First-principles data

Crystal; System; Functional; Remark; Result
non-crystalline In–Ga–Zn oxide with [In]:[Ga]:[Zn] = 1:2:1; "O atom (bonded to 1 In and 2 Ga; 3.25 Å from the defect) at interstitial H (charge +1; as a hydroxyl; nearest metals Ga at 2.4 Å, In at 2.6 Å, In at 2.7 Å, In at 2.9 Å and In at 3.0 Å)"; r2SCAN; "such values missed their lab check; a learned potential made the glass"; "¹⁷O NMR quadrupolar coupling parameter C_Q 4.51 MHz; quadrupolar asymmetry 0.53"
gas-phase ion-pair formation e⁻ + GeH3(SiMe3) → GeH3⁻ + SiMe3⁺ + e⁻; -; PBE0-D3(BJ)//ωB97X-D3(BJ); not checked against measurements; thermodynamic threshold energy at 0 K 7.83 eV